Calculations on the reaction AlMe2(OiPr) → AlMe(OiPr)* + Me* (AlMe2(OiPr) = isopropoxodimethylaluminium) at a full inhibitor layer of bis(dimethylamino)dimethylsilane (bound by SiMe2(NMe2)2 → SiC4H12N* + C2H6N*; 1.3 per nm²) on pristine W(110) (1.48 nm² cell, gas at 10 Pa) with transition-state theory on r2SCAN+rVV10 (remark: not checked against measurements; from a constrained structure, not a true saddle; the inhibitors move aside, over an unknown barrier; the top may be a constrained point on the way into the layer; with estimated vibrations) yield a log10 A (s⁻¹), reaction from the adsorbed state, 250 °C of 11.2 and a log10 of the rate constant from the adsorbed state in s⁻¹ at 250 °C of -2.2.
Calculations on the reaction AsH3(g) → AsH2* + H* (dissociative adsorption) at the two atoms of one dimer (bare Si and bare Si) on clean Si(001)-(2×1) surface, ε$_{xx}$ = ε$_{yy}$ = −3.0% (2.22 nm² cell) with transition-state theory on HSE06-D3(BJ)//r2SCAN+rVV10 (remark: r2SCAN+rVV10 missed its lab check on barriers) yield a lg(r/s⁻¹) per free surface site, gas → TS, 1 Torr, 1000 °C of 4.5, a log₁₀ of the first-order rate constant for reaction from the adsorbed state, in s⁻¹, at 400 °C of 7.7, a log₁₀ of the first-order rate constant for reaction from the adsorbed state, in s⁻¹, at 600 °C of 8.8, a log₁₀ of the first-order rate constant for reaction from the adsorbed state, in s⁻¹, at 800 °C of 9.6 and a log₁₀ of the first-order rate constant for reaction from the adsorbed state, in s⁻¹, at 1000 °C of 10.1.
Calculations on the gas-phase reaction Ti(NMe2)3(OMe) → Ti(NMe2)2(OMe) + NMe2 with r2SCAN-D4//PBE0-D3(BJ) (remark: not checked against measurements) yield a bond strength as the dissociation enthalpy at T = 298 K of 316.5 kJ/mol.
Calculations on the V_Al–F complex in platinum dialuminide (PtAl$_{2}$) in Fm$\bar{3}$m, #225 (F next to 2 Al, one Pt atom moved from its own site to a site of Al, including the vacancy's formation, F taken from HF with release of H2, removed Al referred to the pure element) with PBEsol on rescaled r2SCAN geometries (remark: not checked against measurements) yield a solution energy E$_{sol}$ excluding zero-point energy of 2.62 eV and a dissolution energy with r2SCAN zero-point correction of 2.56 eV.
Calculations on gaseous RuMe3 (name: trimethylruthenium) with ωB97X-D3(BJ) yield a centre-to-ligand Ru–C distance of 1.993 Å and a C–Ru–C angle of 108 deg.
With LAK with a full core hole on r2SCAN geometries, we obtain for an O atom (neighbours Zn at 1.89 Å (which has 4 O), Zn at 1.92 Å (4 O), In at 2.04 Å (5 O)) in amorphous indium gallium zinc oxide with an atomic ratio of In:Ga:Zn = 3:1:2 (defect-free, quenched sample 1, 1 eV broadening, energy scale calibrated to ZnO's measured peak) (remark: such values missed their lab check; a learned potential made the glass) an onset energy of the oxygen K-edge NEXAFS spectrum at the 0.25 Mb level of 531.27 eV, an O K-edge absorption centroid position in the 528–548 eV window of 538.77 eV, a photon energy of the 1st of 4 absorption maxima at the oxygen K edge of 534.7 eV, an energy position of oxygen K-edge XANES peak 2 of 4 of 537.3 eV, an oxygen K-edge NEXAFS peak position (3rd peak out of 4) of 544.3 eV and an O K-edge NEXAFS peak position (4th of 4) of 545.9 eV.
With DFT-PBEsol, we obtain for TiO$_{2}$ anatase ((112) film at +0.5% biaxial strain, space group C2/c) (remark: not checked against measurements) a total-energy difference (strained minus stress-free cell) of 1.3 meV per formula unit and a ⟨σ$_{∥}$⟩ (tension positive) of 1.1 GPa.
Calculations on an O atom (bonded to 1 Al at 1.89 Å, 1 W at 2.01 Å and 1 Hf at 2.09 Å; bonded to the added Al; 2.0 Å into the monoclinic HfO2(010) from the electrode's outer plane) at Al on Hf's site (3.0 Å into the monoclinic HfO2(010) from the electrode's outer plane) in a stack of monoclinic HfO$_{2}$(010) film with W(110) top and bottom electrodes and 5.6 × 10¹⁴ cm⁻² of extra oxygen with LAK ΔSCF on r2SCAN geometries (remark: atoms' shifts narrowly missed their lab check; one small model of the interface; the shift's zero is unsure by a few tenths of an eV) yield an O 1s binding energy shift referenced to the average in defect-free monoclinic HfO$_{2}$(010) at 3–5.5 Å from the metal of -1.02 eV.
Calculations on a free-standing 0.72 nm thick (110) film of Al3Sc in Pm-3m (5 atomic layers, both faces Al-terminated, with 4.2 H atoms/nm² adsorbed in an ordered layer on the top face) with PBEsol on rescaled r2SCAN geometries (remark: this method missed its lab check on elements' work functions) yield an average work function of the top and bottom surfaces of 4.11 eV.
With rev-vdW-DF2, we obtain for InMe3 adsorbed on Ru(0001), with a quarter layer of O in hcp hollows (2×2) (coverage 0.99 per nm², intact) (remark: at best metastable, as a reacted form is lower in r2SCAN+rVV10) a shortest bond length between an In atom of the adsorbate and an Ru atom of the surface of 3.04 Å.
Calculations on the reaction O-H* + SiH3(NiPr2) → O-SiH2(NiPr2)* + H2 (SiH3(NiPr2) = (diisopropylamino)silane) on methylated amorphous SiO$_{2}$ as a model for SiOCH, with 2.8 Si–CH$_{3}$ nm⁻² and 1.4 OH nm⁻² (1.45 nm² cell) with HSE06-D3(BJ)//r2SCAN+rVV10 (remark: r2SCAN+rVV10 missed its lab check on barriers; one patch of a glass that a learned potential made; the slab may have a lower form) yield a barrier height measured from the adsorbed state of 1.58 eV and a ΔE‡ relative to the separated reactants of 0.78 eV.
Calculations on the P–Ar pair (neutral atoms, isolated) (lowest electronic state found, relative to the separate atoms) with scalar-relativistic LDA (remark: not checked against measurements) yield an interaction potential at an internuclear distance of 2.8 Å of 0.115 eV, an interaction potential at an internuclear distance of 3 Å of 0.012 eV, an interaction potential at an internuclear distance of 3.25 Å of -0.036 eV and an interaction potential at an internuclear distance of 3.5 Å of -0.045 eV.